Calculations on Ca3(BO3)2 (P-1) with DFT-r2SCAN yield an E(VB) − E(VB−1) of 0.51 eV.

Calculations on Pt(SO$_{4}$)$_{2}$ (No. 12) with r2SCAN+rVV10 yield an E(VB) − E(VB−1) of 0.50 eV.

Calculations on C$_{14}$H$_{20}$FNOS (No. 4) with r2SCAN+rVV10 yield an E(VB) − E(VB−1) of 0.00 eV.

With r2SCAN+rVV10, we obtain for C7H7BrO (P21) an E(VB) − E(VB−1) of 0.00 eV.

With r2SCAN+rVV10, we obtain for BaZrS$_{3}$ (No. 194) an E(VB) − E(VB−1) of 0.00 eV.

With r2SCAN+rVV10, we obtain for C12H19BO3 (P-1) an E(VB) − E(VB−1) of 0.05 eV.

Calculations on K3SbO4 (P2/c) with DFT-r2SCAN yield an E(VB) − E(VB−1) of 0.00 eV.

With DFT-r2SCAN, we obtain for AuSb(PO$_{4}$)$_{2}$ (No. 12) an E(VB) − E(VB−1) of 0.02 eV.

With r2SCAN+rVV10, we obtain for C$_{2}$H$_{6}$O$_{6}$Zn (No. 14) an E(VB) − E(VB−1) of 0.12 eV.

With DFT-r2SCAN, we obtain for BaY2O4 (Cmcm) an E(VB) − E(VB−1) of 0.00 eV.

Calculations on Rb$_{2}$KGa$_{3}$F$_{12}$ (No. 166) with DFT-r2SCAN yield an E(VB) − E(VB−1) of 0.00 eV.

With r2SCAN+rVV10, we obtain for Li$_{3}$Mg$_{5}$GeBi$_{3}$ (No. 160) an E(VB) − E(VB−1) of 0.00 eV.

Calculations on BaMg3TiN4 (Cm) with DFT-r2SCAN yield an E(VB) − E(VB−1) of 0.10 eV.

Calculations on Cs$_{3}$AgMg$_{2}$Br$_{8}$ (No. 164) with r2SCAN+rVV10 yield an E(VB) − E(VB−1) of 0.00 eV.

With r2SCAN+rVV10, we obtain for Tl$_{3}$Ca$_{2}$TaS$_{6}$ (No. 12) an E(VB) − E(VB−1) of 1.12 eV.

With DFT-r2SCAN, we obtain for TlPaTiO$_{5}$ (No. 15) an E(VB) − E(VB−1) of 0.33 eV.